Simulation summary

Calculations on the reaction Ni(PF3)2* → Ni(PF3)* + PF3* on Si-terminated NiSi2(111) with harmonic transition-state theory on optB88-vdW//rev-vdW-DF2 (remark: the same calculation in rev-vdW-DF2 missed its lab check on barriers) yield a log10(k_f/s⁻¹) at 200 °C of 1.6, a log10(k_f/s⁻¹) at 300 °C of 3.6, a log10(k_f/s⁻¹) at 400 °C of 4.9 and a log10 of the site-normalized backward rate constant in s⁻¹ at unit coverages, 300 °C of 2.5.
Calculations on the fragmentation of surface-bound SiCl₂N(C(CH₃)(NCH(CH₃)₂))(CH(CH₃)₂) into the adsorbates N,N'-diisopropylacetamidinate and SiCl₂ on the cobalt/silicon-terminated (110) face of CoSi₂ (iPr-amd: N,N'-diisopropylacetamidinate) with harmonic transition-state theory on rev-vdW-DF2 (remark: this method missed its lab check on barriers) yield a log10(k_f/s⁻¹) at 200 °C of 9.9, a log10(k_f/s⁻¹) at 300 °C of 10.5, a log10(k_f/s⁻¹) at 400 °C of 11.0 and a log10 of the site-normalized backward rate constant in s⁻¹ at unit coverages, 300 °C of 5.4.
Calculations on the elementary step CH₃Cl* + * → CH₃* + Cl* on TaSi₂(10-12) with Si termination with harmonic transition-state theory on r2SCAN+rVV10//rev-vdW-DF2 (remark: the same calculation in rev-vdW-DF2 missed its lab check on barriers; a structure isn't fully relaxed) yield a log10(k_f/s⁻¹) at 200 °C of 7.4, a log10(k_f/s⁻¹) at 300 °C of 8.5, a log10(k_f/s⁻¹) at 400 °C of 9.3, a log10 of the site-normalized backward rate constant in s⁻¹ at unit coverages, 300 °C of -9.1 and a reactive sticking coefficient at 300 °C (log10) of -3.8.
With harmonic transition-state theory on optB88-vdW//rev-vdW-DF2, we obtain for the elementary step CH₃CH₂C* → CH₃CHC* + H* on the Si-terminated (011) surface of IrSi (axes b < a < c) (remark: the same calculation in rev-vdW-DF2 missed its lab check on barriers) a log10(k_f/s⁻¹) at 200 °C of 2.6, a log10(k_f/s⁻¹) at 300 °C of 4.4, a log10(k_f/s⁻¹) at 400 °C of 5.7 and a log10 of the site-normalized backward rate constant in s⁻¹ at unit coverages, 300 °C of 3.8.